DFT results

G0W0@r2SCAN (with r2SCAN's spin-orbit coupling added) gives LuOCl (space group P4/nmm) a calculated direct QP gap (G₀W₀+SOC) of 7.28 eV and a calculated ΔE$_{g}$ (direct minus fundamental, SOC-corrected G0W0) of 0.16 eV. G0W0@r2SCAN (with r2SCAN's spin-orbit coupling added) gives wurtz-kesterite Li$_{2}$ZnSnSe$_{4}$ a calculated direct QP gap (G₀W₀+SOC) of 3.03 eV and a calculated ΔE$_{g}$ (direct minus fundamental, SOC-corrected G0W0) of 0.00 eV. G0W0@r2SCAN (with r2SCAN's spin-orbit coupling added) gives Bi2SF4 (space group R-3m) a calculated direct QP gap (G₀W₀+SOC) of 3.11 eV and a calculated ΔE$_{g}$ (direct minus fundamental, SOC-corrected G0W0) of 0.25 eV. G0W0@r2SCAN (with r2SCAN's spin-orbit coupling added) gives TlNO$_{2}$ (space group C2/c) a calculated direct QP gap (G₀W₀+SOC) of 4.80 eV and a calculated ΔE$_{g}$ (direct minus fundamental, SOC-corrected G0W0) of 0.24 eV. G0W0@r2SCAN (with r2SCAN's spin-orbit coupling added) gives Sr$_{3}$P$_{2}$S$_{8}$ (space group P$\bar{3}$m1) a calculated direct QP gap (G₀W₀+SOC) of 3.37 eV and a calculated ΔE$_{g}$ (direct minus fundamental, SOC-corrected G0W0) of 0.00 eV. G0W0@r2SCAN (with r2SCAN's spin-orbit coupling added) gives HgF$_{2}$ (space group P$\bar{6}$m2) a calculated direct QP gap (G₀W₀+SOC) of 2.21 eV and a calculated ΔE$_{g}$ (direct minus fundamental, SOC-corrected G0W0) of 0.00 eV. G0W0@r2SCAN (with r2SCAN's spin-orbit coupling added) gives TaO2Br (space group Cmcm) a calculated direct QP gap (G₀W₀+SOC) of 3.66 eV and a calculated ΔE$_{g}$ (direct minus fundamental, SOC-corrected G0W0) of 0.00 eV. G0W0@r2SCAN (with r2SCAN's spin-orbit coupling added) gives Cs$_{2}$Pt$_{3}$S$_{4}$ (space group Fmmm) a calculated direct QP gap (G₀W₀+SOC) of 2.86 eV and a calculated ΔE$_{g}$ (direct minus fundamental, SOC-corrected G0W0) of 0.14 eV.